* CdSn4Te5 (space group I4/mmm): r2SCAN heat of formation -0.29 eV/atom
* Hf2CN (space group P4/nmm): PBEsol V/N 11.8 Å³/atom
* SrLa2Se2F4 (space group I4/mmm): HSE06 theoretical E_g^dir 2.219 eV
* CuNi2Al3 (space group P4/mmm): r2SCAN wavenumber of the lowest-lying optical phonon at the Brillouin zone centre (negative if imaginary) 133.5 cm^-1
* BeHgMgTe3 (space group Imm2): r2SCAN V/N 30.3 Å³/atom
* CsCl-type CoSi (space group Pm-3m): r2SCAN+SOC near-Fermi-level density of states (DOS, window half-width ≈ 0.2 eV) 0.511 states/eV per atom, max. atomic spin moment m_s 0.942 μB, largest magnitude of the atomic orbital moment μ_L 0.017 μB
* ZnSc2Au (space group Fm-3m): r2SCAN-L heat of formation -0.57 eV/atom
* LuCuOS (space group Cmme): HSE06 V/N 15.8 Å³/atom